First-principles data

Crystal	System	Method	Remark	Critical recoil energy [eV]	Recoil threshold in units of the frozen-atom removal energy
clean Mo(110) + 1.2 N/nm²	recoil ejection of Mo from the surface, outward kick perpendicular to the surface on the Mo atom (10 Mo-Mo plus 1 Mo-N surface bonds, 1.10 Å below the top atom), 0.84 nm² supercell at 0 K	r2SCAN molecular dynamics	this method missed its lab check on differences between elements' cohesive energies; it passes close to another atom	9.39	1.31